Calculated properties

crystal	system	theory	⟨d⟩ of the stretching bonds [Å]
hydroxylated α-cristobalite SiO₂(101) (single silanols, 4.9 OH/nm²)	band of the antisymmetric Hf-Cl stretch of Cl bonded to Hf (mixed with the torsion of OH bonded to Si; one mode per cell) at the reacting site before the step O-HfCl3* + H2 → O-HfHCl2* + HCl (earlier: HfCl4 binds at O-H and loses Cl as HCl), slab model with a cell area of 1.6 nm²	HSE06-D3(BJ)	2.360